Calculations on the reaction MoOCl4 → MoOCl3* + Cl* (opening one of the surface's Si-O bonds) on Cl-terminated α-cristobalite SiO2(101) (4.9 Cl/nm²) (slab cell with a surface area of 1.63 nm²) with optB88-vdW//r²SCAN+rVV10 (remark: r2SCAN+rVV10 missed its lab check on barriers; a lower path may exist) yield an activation barrier (from the adsorbed state) of 3.43 eV and a transition-state energy (relative to the separated reactants) of 2.83 eV. Calculations on the reaction C4H7O2* + H2 → nPrCOOH + H* at a full inhibitor layer of butanoic acid (bound by nPrCOOH + OH* → C4H7O2* + H2O; 4.5 per nm²) on amorphous Al2O3 surface bearing 7.2 OH groups per nm² (slab cell with a surface area of 1.11 nm²) with r²SCAN+rVV10 (remark: this method missed its lab check on layers' densities and losses; a higher saddle may lie on the way; one patch of a glass that a learned potential made; the reference surface relaxed to a lower form; the slab has a lower form) yield an activation barrier (from the adsorbed state) of 1.90 eV and a transition-state energy (relative to the separated reactants) of 1.81 eV. Calculations on the reaction C8H18O3P* → C8H17* + HO3P* at a full inhibitor layer of octylphosphonic acid (bound by OctPO3H2 → PC8H18O3* + ½ H2; 5.7 per nm²) on clean (0001) facet of Ru (slab cell with a surface area of 1.57 nm²) with r²SCAN+rVV10 (remark: this method missed its lab check on layers' densities and losses) yield an activation barrier of 3.06 eV. With rev-vdW-DF2//r²SCAN+rVV10, we obtain for the reaction MoCl5 → MoCl4* + Cl* at a full inhibitor layer of methanesulfonic acid (bound by MeSO3H → CH3SO3* + ½ H2; 5.6 per nm²), less one molecule per cell, on bare TiN(100) (1.78 nm² cell) (remark: not checked against measurements; from a constrained structure, not a true saddle; the adsorbed precursor is ionized, so this holds only at about one per cell) an activation barrier (from the adsorbed state) of 0.46 eV. With ωB97M-V//r²SCAN+rVV10, we obtain for the reaction C5H13O3Si* + H2 → C5H14O3Si + H* at a full inhibitor layer of trimethoxy(propyl)silane (bound by Si(nPr)(OMe)3 + H* → SiC5H13O2* + CH4O; 2.0 per nm²) on amorphous WO3, OH coverage 4.1 nm⁻² (native WOx model) (slab cell with a surface area of 1.46 nm²) (remark: r2SCAN+rVV10 missed its lab check on layers' densities and losses; one patch of a glass that a learned potential made; the adsorbed and transition states count from slightly different forms of the surface; the reference surface relaxed to a lower form) an activation barrier (from the adsorbed state) of 2.27 eV. With r²SCAN+rVV10, we obtain for the reaction [C8H17O3P]H* + MoCl5 → [C8H17O3P]MoCl4* + HCl at a full inhibitor layer of octylphosphonic acid (bound by OctPO3H2 → PC8H18O3* + ½ H2; 5.9 per nm²) on bare Mo(110) (1.54 nm² cell) (remark: not checked against measurements; from a constrained structure, not a true saddle; the adsorbed precursor is ionized, so this holds only at about one per cell) an activation barrier (from the adsorbed state) of 7.77 eV. Calculations on the reaction Ge-H* + MoO2Cl2 → Ge-MoO2Cl* + HCl on Si0.5Ge0.5(100)-2×1 surface with one hydrogen atom bonded to each end of every dimer (slab cell with a surface area of 1.22 nm²) with r²SCAN+rVV10 (remark: this method missed its lab check on barriers; one random arrangement of the alloy) yield an activation barrier (from the adsorbed state) of 1.14 eV and a transition-state energy (relative to the separated reactants) of 0.68 eV. Calculations on the reaction C8H20NSi* → CH2* + C7H18NSi* at a full inhibitor layer of butyl(dimethylamino)dimethylsilane (bound by SiMe2(nBu)(NMe2) → SiC8H20N* + ½ H2; 1.3 per nm²) on bare Cu(111) (1.48 nm² cell) with r²SCAN+rVV10 (remark: this method missed its lab check on layers' densities and losses; an unconfirmed saddle; other bonds change too; the saddle may be that of another motion) yield an activation barrier of 1.65 eV. Calculations on the reaction MoOF3* + H2 → MoHF3(OH)* on wurtzite CoO(0001) with 5.7 bridging OH per nm² (a model of cobalt's native oxide), carrying the product of MoOF4 → MoOF3* + F* (slab cell with a surface area of 1.40 nm²) with r²SCAN+rVV10 (remark: not checked against measurements; the precursor's own reaction is doubtful) yield an activation barrier (from the adsorbed state) of 1.59 eV, a transition-state energy (relative to the separated reactants) of 1.50 eV and a reaction energy (from the separated reactants to the adsorbed products) of 0.84 eV. Calculations on the reaction O-H* + Hf(NMe2)4 → O-Hf(NMe2)3* + HNMe2 (Hf(NMe2)4 = tetrakis(dimethylamido)hafnium) at a full inhibitor layer of pyrrole (bound by pyrrole + OH* → C4H4N* + H2O; 3.3 per nm²), less one molecule per cell, on amorphous HfO2 surface bearing 6.7 OH groups per nm² (slab cell with a surface area of 1.19 nm²) with optB88-vdW//r²SCAN+rVV10 (remark: not checked against measurements; one patch of a glass that a learned potential made; the top may be a constrained point on the way into the layer) yield an activation barrier (from the adsorbed state) of 0.28 eV. Calculations on the reaction Mo(PhEt)* + H2 → Mo(H2)* + PhEt (with the co-reactant's H-H bond parted) on AlN(0001), with NH2 on three in four of the top Al atoms and NH3 on the rest, carrying the product of Mo(PhEt)2 → Mo(PhEt)* + PhEt (slab cell with a surface area of 1.00 nm²) with HSE06-D3(BJ)//r²SCAN+rVV10 (remark: not checked against measurements; a lower path may exist; from a constrained structure, not a true saddle; its electronic state is in doubt; the polar slab has an unscreened field; the precursor's own reaction is doubtful) yield an activation barrier (from the adsorbed state) of 0.61 eV and a transition-state energy (relative to the separated reactants) of 0.52 eV. With optB88-vdW//r²SCAN+rVV10, we obtain for the reaction O-H* + Mo(NMe2)4 → O-Mo(NMe2)3* + HNMe2 (Mo(NMe2)4 = tetrakis(dimethylamido)molybdenum) on model Ru native oxide: disordered RuO2 overlayer on Ru(0001), 3.8 OH per nm² (slab cell with a surface area of 1.57 nm²) (remark: r2SCAN+rVV10 missed its lab check on barriers; a lower path may exist; includes a change of the surface's moments; includes a rearrangement of the surface; its electronic state is in doubt; one patch of a glass that a learned potential made) an activation barrier (from the adsorbed state) of -0.13 eV. Calculations on the reaction C6H15O3Si* + H2 → Si(nPr)(OMe)3 + H* at a full inhibitor layer of trimethoxy(propyl)silane (bound by Si(nPr)(OMe)3 → SiC6H15O3* + ½ H2; 1.8 per nm²) on clean (111) facet of Pt (slab cell with a surface area of 1.67 nm²) with RPBE//r²SCAN+rVV10 (remark: r2SCAN+rVV10 missed its lab check on layers' densities and losses; the saddle may be that of another motion) yield an activation barrier (from the adsorbed state) of 0.15 eV, a transition-state energy (relative to the separated reactants) of 0.57 eV and a largest barrier from a minimum on the path itself of 0.56 eV. With RPBE//r²SCAN+rVV10, we obtain for the reaction HfCp2Cl2 → Hf(C5H5)2Cl* + Cl* (HfCp2Cl2 = dichlorobis(cyclopentadienyl)hafnium) on clean (0001) facet of Co (slab cell with a surface area of 0.84 nm²) (remark: r2SCAN+rVV10 missed its lab check on barriers; a higher saddle may lie on the way; crowded by its periodic images; the adsorbed molecule has a nearly broken bond) an activation barrier (from the adsorbed state) of 0.07 eV. Calculations on the reaction C2H3O2* + H2 → AcOH + H* at a full inhibitor layer of acetic acid (bound by AcOH → C2H3O2* + ½ H2; 5.2 per nm²) on clean c-TaN(100), distorted (slab cell with a surface area of 1.54 nm²) with r²SCAN+rVV10 (remark: this method missed its lab check on layers' densities and losses; a structure isn't fully relaxed; the ideal slab's distortion is peculiar to this cell; the top comes before the co-reactant splits) yield an activation barrier (from the adsorbed state) of 1.23 eV and a transition-state energy (relative to the separated reactants) of 1.16 eV. Calculations on the reaction [C6H6N]* + MoCl5 → Cl* + [C6H6N]MoCl4 at a full inhibitor layer of aniline (bound by aniline + OH* → C6H6N* + H2O; 3.3 per nm²), less one molecule per cell, on hydroxylated hexagonal La2O3(0001), with 10.0 OH per nm² (1.20 nm² cell) with optB88-vdW//r²SCAN+rVV10 (remark: not checked against measurements; the adsorbed precursor is ionized, so this holds only at about one per cell; the slab has a lower form; the surface has many forms, and lower ones may exist) yield an activation barrier (from the adsorbed state) of 0.19 eV. Calculations on the reaction HfCl4 → HfCl4 (which only trades Cl with the surface, and is left with no bond to it) on β-Si3N4(0001) surface with 6.0 Cl atoms and 6.0 NH groups per nm² (slab cell with a surface area of 1.50 nm²) with rev-vdW-DF2//r²SCAN+rVV10 (remark: r2SCAN+rVV10 missed its lab check on barriers) yield an activation barrier (from the adsorbed state) of 1.59 eV and a transition-state energy (relative to the separated reactants) of 1.30 eV. With HSE06-D3(BJ)//r²SCAN+rVV10, we obtain for the reaction Ru(PhEt)(Et-chd·H)* + H2 → Ru(Et-chd·H)(H2)* + PhEt (with the co-reactant's H-H bond parted) on a-TiO2 with 4.1 OH groups per nm² after chemisorption of Ru(PhEt)(Et-chd) at a surface O-H site to form O-Ru(PhEt)(Et-chd·H)* (slab cell with a surface area of 1.46 nm²) (remark: not checked against measurements; a lower path may exist; an approximate top, which may be no true saddle; one patch of a glass that a learned potential made; the precursor's own reaction is doubtful) an activation barrier (from the adsorbed state) of 1.23 eV and a transition-state energy (relative to the separated reactants) of 1.11 eV. Calculations on the reaction MoO2Br* + H2 → MoHOBr(OH)* on hydroxylated monoclinic ZrO2(-111), with 4.5 bridging OH per nm², carrying the product of O-H* + MoO2Br2 → O-MoO2Br* + HBr (1.33 nm² cell) with ωB97M-V//r²SCAN+rVV10 (remark: not checked against measurements) yield an activation barrier (from the adsorbed state) of 1.88 eV, a transition-state energy (relative to the separated reactants) of 1.68 eV and a reaction energy (from the separated reactants to the adsorbed products) of 0.14 eV. With rev-vdW-DF2//r²SCAN+rVV10, we obtain for the reaction MoCl5 → MoCl3* + Cl* + Cl* (in which further bonds part too) on bare tetragonal W2N(001), of the β-Mo2N type (1.46 nm² cell) (remark: r2SCAN+rVV10 missed its lab check on barriers; its electronic state is in doubt; the slab has a lower form) an activation barrier (from the adsorbed state) of 0.38 eV and a transition-state energy (relative to the separated reactants) of -6.77 eV. Calculations on the reaction C4H9S* + H2O → BuSH + OH* at a full inhibitor layer of butanethiol (bound by BuSH + OH* → C4H9S* + H2O; 4.1 per nm²) on model native oxide of Mo: a-MoO3, 4.1 OH nm⁻² (slab cell with a surface area of 1.46 nm²) with optB88-vdW//r²SCAN+rVV10 (remark: r2SCAN+rVV10 missed its lab check on layers' densities and losses; from a constrained structure, not a true saddle; one patch of a glass that a learned potential made) yield an activation barrier (from the adsorbed state) of 1.21 eV and a transition-state energy (relative to the separated reactants) of 0.76 eV. Calculations on the reaction Mo(PhEt)2 → C16H19Mo* + H* (by C-H scission; Mo(PhEt)2 = bis(ethylbenzene)molybdenum) at a full inhibitor layer of aniline (bound by aniline → C6H6N* + ½ H2; 2.7 per nm²), less one molecule per cell, on clean (110) facet of W (slab cell with a surface area of 1.48 nm²) with rev-vdW-DF2//r²SCAN+rVV10 (remark: not checked against measurements; crowded by its periodic images) yield an activation barrier (from the adsorbed state) of 0.41 eV. With optB88-vdW//r²SCAN+rVV10, we obtain for the reaction O-H* + MoF6 → O-MoF5* + HF on hydroxylated rutile SnO2(110), with 4.7 terminal OH and 4.7 bridging OH per nm² (slab cell with a surface area of 1.29 nm²) (remark: r2SCAN+rVV10 missed its lab check on barriers; a lower path may exist; a proton moves first, over the path's highest saddle; includes a surface proton's move; other bonds change too; sensitive to the slab's thickness) an activation barrier (from the adsorbed state) of 0.24 eV.